First-principles data

| crystal | system | functional | result |
|---|---|---|---|
| [NbOCl₂(OH)(H₂O)₂] in water | distorted octahedral, S = 0 | B3LYP-D4/C-PCM with no outer waters | length of the Nb–Cl bond 2.419 Å; niobium–oxo bond distance 1.718 Å; Nb–OOH distance 1.904 Å; shortest Nb–OH2 bond length 2.267 Å; largest Nb–Ow bond distance 2.427 Å |
| [NbCl₆]⁻(aq) | octahedrally coordinated, singlet spin state | B3LYP-D4/C-PCM with no outer waters | length of the Nb–Cl bond 2.380 Å |